First-principles data

Ag (111)/Nb5Te4 (100) / r2SCAN+rVV10 / work of separation 0.531 J m-2 / closest atomic contact across the interface 2.71 angstrom / V_CPD 0.492 eV
CaBr2 (100)/BaSiO3 (001), fit 2 / r2SCAN+rVV10 / work of separation 0.244 J m-2 / closest atomic contact across the interface 2.17 angstrom / potential step due to the interface dipole 1.43 eV
Ag (100)/V2Se9 (110) stack / r2SCAN+rVV10 with HSE06 band edges (remark: this method failed a lab check: a barrier's change between two metals on one substrate) / n-type SBH 0.958 eV / p-type SBH 0.575 eV
Cmcm CaAg(001) on P21/c LaTaO4(100) / r2SCAN+rVV10 / closest atomic contact across the interface 2.29 angstrom / potential step due to the interface dipole 0.858 eV
Si0.7Tb0.3O1.13N0.48 in contact with GaN / DFT-r2SCAN (remark: a learned potential made the glass) / gate dielectric density 4.34 g/cm^3 / electronic dielectric constant of the gate insulator 3.17
C2/c Ba2ZnO3(001) on F-43m InP(100), fit 2 / r2SCAN+rVV10 with HSE06 band edges / valence band offset Ev(Ba2ZnO3) − Ev(InP) -2.14 eV / conduction band offset Ec(Ba2ZnO3) − Ec(InP) 0.948 eV
R-3m RbErO2(10-14) on Pnma CsPbBr3(010) / r2SCAN+rVV10 with HSE06 band edges (remark: 4f levels left out) / valence band offset Ev(RbErO2) − Ev(CsPbBr3) -0.902 eV / conduction band offset Ec(RbErO2) − Ec(CsPbBr3) 2.52 eV
double perovskite Ba2NiMoO6 / r2SCAN+U / K0 144 GPa